With the study of a defect (r²SCAN, against HSE06's band edges, with one trapped carrier's self-interaction removed), we obtain for the point defect Pb(As) in ZnAlAsSe (space group R3m) an energy of formation of the defect with the Fermi energy at the gap centre, in the growth limit that favours it of 2.01 eV.